crystal; symmetry; system; theory; result
Ta5W4B2; Cmmm; -; Ziman's formula (on r2SCAN's electron-phonon coupling, with PBEsol's spin-orbit correction); d ln ρ_e-ph/dT at T = 300 K (r2SCAN, SOC-corrected where applicable) 0.385 % per K
LaZnPO; R-3m; temperature: 300; Boltzmann equation in PET-MAD, on a structure that the potential relaxed and DFT didn't; "off-diagonal fraction κ_OD/κ_L at 300 K (phonon Boltzmann transport, MLFF) 1.83 %; 4-phonon scattering normalised by total scattering for heat-transporting modes at 300 K (phonon Boltzmann equation, MLFF) 5.8 %; κ-weighted median phonon MFP (MLIP, BTE, 300 K) 57.5 nm; BTE-calculated a-axis lattice thermal conductivity κ_L at T = 300 K using a machine learning potential (MLP) 9.83 W m-1 K-1; lattice contribution to the thermal conductivity along b at 300 K (Boltzmann transport, ML interatomic potential) 9.83 W m-1 K-1; κ_L along c at 300 K (MLIP-BTE) 5.37 W m-1 K-1"
Ca4Mn4Sn3Sb; P4mm; -; r2SCAN meta-GGA; volume 25.0 Å3/atom
GeAt2; P-3m1; -; r2SCAN+rVV10; K_0 19 GPa